First-principles data

HfZr2Ta2N5 in R-3m, no. 166 was studied in WC, where its average DOS within approximately ±0.2 eV of the Fermi level equals 0.345 states/eV per atom.

NiCuAl2 in P4/mmm, no. 123 was studied in DFT (PBEsol), where its average DOS within approximately ±0.2 eV of the Fermi level equals 0.233 states/eV per atom, its average Fermi velocity equals 9.036 10⁵ m/s, its Hill shear modulus equals 69.64 GPa, its aggregate Young's modulus Y (VRH) equals 181.2 GPa, its single-crystal elastic constant C11 equals 196.1 GPa and its single-crystal elastic constant C12 equals 129.9 GPa.

CoPtNi2 in Pmmm, no. 47 was studied in DFT (PBE), where its average DOS within approximately ±0.2 eV of the Fermi level equals 1.264 states/eV per atom, its average Fermi velocity equals 2.515 10⁵ m/s, its spin polarization near the Fermi level equals -69.14 % and its maximum spin magnetic moment on a single atom equals 1.849 μ_B.

Within DFT (PBEsol), RuCoNiSi6 in I4mm, no. 107 (external pressure of 6 GPa) is found to have an average DOS within approximately ±0.2 eV of the Fermi level of 0.337 states/eV per atom.